| Formula | Symmetry | System | Method | Work of adhesion to Au(111) by a learned potential, on a structure that it relaxed and DFT didn't [J/m²] | Wetting ratio with Au(111) by a learned potential, on a structure that it relaxed and DFT didn't | Energy of the interface with Au(111) by a learned potential, on a structure that it relaxed and DFT didn't [J/m²] |
|---|---|---|---|---|---|---|
| Mg2ZnO3 | P-3m1 | partner: Au(111) | a learned potential, on a structure that it relaxed and DFT didn't | 0.59 | 0.21 | 1.89 |